DFT results

According to RPBE-D3//r2SCAN+rVV10, tricarbonyl(1,3-cyclohexadiene)ruthenium adsorbed on amorphous SiO2 with 4.1 F per nm² (undissociated, 0.69 molecules/nm²) (remark: not checked against measurements; one small patch, and a learned potential made the glass; the surface is metastable, as it has a lower form) has an E_ads (negative for stable adsorption) of -0.69 eV.